Computed values

According to r2SCAN on r2SCAN+rVV10 geometries, an In atom (in C2H6In; bonded to 2 C, and to P and In of the surface) of reacted InMe3 (split into C2H6In (on In and P) and CH3 (on P)) on bare InP(110) (coverage 0.68 per nm²) (remark: other products may be lower) has a net Bader charge of the indium atom in the ground state of 0.90 e, a Bader charge on core-ionised In, counting the hole's positive charge of 1.04 e and an adsorbate's uptake of Bader electrons in response to core ionisation (overstates the charge transfer) of 0.63.
According to r²SCAN, the 11 O atoms (those within 4 Å of the defect) at an O vacancy holding one H (charge +1; as H on metal; the missing O was bonded to 1 Ga and 3 Zn; nearest metals Zn at 1.8 Å, Zn at 1.8 Å, Zn at 2.2 Å, Ga at 2.7 Å and Zn at 3.3 Å) in amorphous phase of In-Ga-Zn-O with 1:1:2 cation stoichiometry (remark: not checked against measurements; a learned potential made the glass; without the cell's charged background, about 0.2 eV higher per unit of positive charge) has a site-averaged initial-state O 1s CLBE shift relative to the same sites without the defect of 0.16 eV.
At the PBEsol on r2SCAN+rVV10 geometries level, a free-standing Hf0.5Zr0.5O2 slab (parent phase: polar orthorhombic Pca21, orientation: (100), cation layers: 6) (polar axis along c, Hf and Zr occupying alternate planes, 1×2 surface supercell, bare, 2 Lu dopant(s) on Hf sites + 1 O vacancy per 51 Å², dopants in the central layers of the film) (remark: not checked against measurements; includes a rearrangement of a face; its sign can depend on which middle layer the dopants took) shows a Δ(ΔE_vac) on doping (higher minus lower vacuum-level face of the undoped film) of -0.35 eV.
According to ωB97X-D3(BJ), gaseous Nb(tBu)F4⁻ (doublet, anion of: (tert-butyl)tetrafluoroniobium) has a vibrational zero-point energy of 3.488 eV.
At the DLPNO-CCSD(T)/CBS//B3LYP-D4 plus ωB97M-V/SMD solvation level, F⁻ cleavage of Si-C in SiF3-C2H5(aq), a cluster model of a low-κ film as made or after plasma (3 additional explicit water molecules, 1 M etchant, associative mechanism) (remark: this method missed its lab check; the change with temperature is unreliable) shows a base-10 logarithm of the per-bond Eyring rate in s⁻¹ at 80 °C and an etchant concentration of 1 mol L⁻¹ of -8.7.
At the r²SCAN level, an extra B atom in amorphous Ta75Si25 (relaxed from the largest voids, mean over sites) (remark: this method missed its lab check; a learned potential made the glass; single hops understate the barrier to diffusion) shows a minimum single-hop barrier of 1.44 eV and a solution energy at the saddle point of the lowest-barrier hop, relative to bulk B of 0.74 eV.
At the rev-vdW-DF2 level, I adatom on Si-precovered (11.8 per nm²), Si-terminated Mo3Si(110) (lateral cell area: 1.35 nm²) (remark: this method missed its lab check on clean surfaces; the surface itself rearranges) shows a surface binding energy of the adsorbate, E_b (negative if bound) of -2.53 eV and a weakening of adsorption relative to the clean surface (positive if weaker) of 0.03 eV.
According to r2SCAN+rVV10, the reaction Zr-O + NH3 → Zr-NH2 + H-O of one molecule with one Zr-O bond in amorphous Zr2Al2O7 (at one 2.17 Å bond picked as typical, with the attacked Zr bonded to 7 O, and the leaving O to 1 Al and 2 Zr at angles of 97° and 107° to the bond, with the molecule beside it, before it reacts) (remark: a learned potential made the glass; other bonds change too) has a distance between the attacked Zr and the leaving O of 2.22 Å, a d(Zr–N) between the attacked atom and the N from the molecule of 4.40 Å, an interatomic distance between the reacting molecule's N and the migrating H of 1.02 Å and an internuclear distance r from the migrating H to the leaving-group O of 3.69 Å.
According to B2GP-PLYP-D3(BJ)//ωB97X-D3(BJ), the gas-phase dissociation WO2(NEt2)2 → WO(NEt2)2 + O (remark: not checked against measurements) has a bond dissociation energy at 0 K of 7.33 eV.
At the HSE06 level, Pt(Ti) in rutile TiO2 (total spin moment of 0 μB in the 0 charge state and 1 μB in the -1 charge state) (remark: depends on the cell's size; the host also self-traps holes; from an extrapolated curve; such barriers missed their lab check, and real ones can be far lower) shows a ΔE_b for h⁺ capture (Marcus), initial charge state -1 of 1.67 eV.
At the rev-vdW-DF2 level, the decomposition of SiF2N(CH3)2* into SiFN(CH3)2* and F* over Ni/Si-terminated NiSi(010) (lattice constants ordered b < a < c) (remark: this method missed its lab check) shows a reaction barrier measured from the adsorbed reactant of 0.49 eV.
According to RPBE, a single Cu adatom on the Al(111) surface alloy with 25 at.% Mn in the outermost layer (remark: the same calculation in r2SCAN+rVV10 missed its lab check on metal adatoms; the adatom is metastable, as it's lower once it enters or rearranges the surface; the adatom is partly embedded, or the surface buckles under it; the added element's arrangement is assumed) has an adsorption energy relative to the free atom (negative = bound) of -2.636 eV.